Q: What does LDA give for Cs₂PoBr₅Cl [No. 107] (remark: doubtful)?
A: The hole mass (harmonic mean over directions) is 1.180 m_e.

Q: What does optB86b-vdW give for SrPbSO₆ [No. 149]?
A: The hole mass (harmonic mean over directions) is 4.302 m_e.

Task: estimate the r2SCAN+D3(BJ)-ATM result for Na₂YCuI₅Br [No. 1] (remark: doubtful).
Answer: hole mass (harmonic mean over directions) 1.281 m_e

Task: estimate the optB86b-vdW result for MgSiAsP [No. 24].
Answer: hole mass (harmonic mean over directions) 0.288 m_e

Task: estimate the PBEsol+U+SOC result for GdRhH6 [R-3m].
Answer: hole mass (harmonic mean over directions) 0.205 m_e, largest spin moment on one atom 6.824 μB and largest orbital moment on one atom, in size 0.006 μB

Q: What does SCAN+rVV10 give for ordered SbIn₀.₅Ga₀.₅S₃ [No. 146]?
A: The hole mass (harmonic mean over directions) is 0.651 m_e.

Q: What does MS2 give for Cu3NbSeTe3 [R3m]?
A: The hole mass (harmonic mean over directions) is 0.371 m_e.

Task: estimate the LDA result for ordered NaSn₀.₅Ge₀.₅Br₃ [No. 146].
Answer: hole mass (harmonic mean over directions) 0.342 m_e

Task: estimate the PBEsol+U result for K₂NiF₂Br₂ [No. 12] (remark: doubtful).
Answer: hole mass (harmonic mean over directions) 1.377 m_e

Task: estimate the mTASK result for PbSi₇C₈ [No. 160].
Answer: hole mass (harmonic mean over directions) 0.574 m_e

Task: estimate the LDA result for CaZnSbH [No. 166].
Answer: hole mass (harmonic mean over directions) 0.152 m_e

Task: estimate the r2SCAN+D4 result for ordered Al₃.₅Ga₀.₅CO₄ [No. 8] (remark: doubtful).
Answer: hole mass (harmonic mean over directions) 5.926 m_e

Task: estimate the r2SCAN+rVV10 result for YInSe₃ [No. 156].
Answer: hole mass (harmonic mean over directions) 0.559 m_e

Q: What does BLYP give for Ca3ZnO4 [Pm] (remark: doubtful)?
A: The hole mass (harmonic mean over directions) is 1.797 m_e.

Q: What does LDA give for RbHgBiBr₆ [No. 149] (remark: doubtful)?
A: The hole mass (harmonic mean over directions) is 3.281 m_e.

Task: estimate the r2SCAN+SOC result for ordered Cd₀.₂₅Hg₀.₂₅Zn₀.₅Se [No. 82].
Answer: hole mass (harmonic mean over directions) 0.197 m_e and energy of mixing from CdZnSe2 and HgZnSe2 in the I-42d structure 0.276 meV/atom

Q: What does AM05 give for AgSb₃O₆ [No. 10] (remark: doubtful)?
A: The hole mass (harmonic mean over directions) is 1.215 m_e.

Q: What does r2SCAN+D3(BJ)+SOC give for HfZrSn2S8 [Cm] (remark: doubtful)?
A: The hole mass (harmonic mean over directions) is 0.953 m_e.

Q: What does PBEsol give for Al3NP2 [Imm2] (remark: doubtful: the gap is so narrow that the bands may be inverted)?
A: The hole mass (harmonic mean over directions) is 0.497 m_e.

Task: estimate the WC result for Sr₄GeS₅ [No. 139].
Answer: hole mass (harmonic mean over directions) 0.250 m_e

Task: estimate the PBEsol result for AlSc2In2N5 [Imm2].
Answer: hole mass (harmonic mean over directions) 0.476 m_e

Task: estimate the PBEsol result for BaTeWO₆ [No. 143] (remark: doubtful).
Answer: hole mass (harmonic mean over directions) 3.102 m_e

Task: estimate the PBEsol result for BaSr4Te5 [C2/m].
Answer: hole mass (harmonic mean over directions) 0.336 m_e and highest zone-centre vibration of the computed cell 134.9 cm⁻¹

Q: What does BEEF-vdW give for LiVSe₃ [No. 8]?
A: The hole mass (harmonic mean over directions) is 1.437 m_e, the shear modulus (Hill average) is 6.31 GPa, the Young's modulus (Hill average) is 15.65 GPa, the Poisson's ratio (Hill average) is 0.240 and the longitudinal speed of sound in a polycrystal is 2.263 km/s.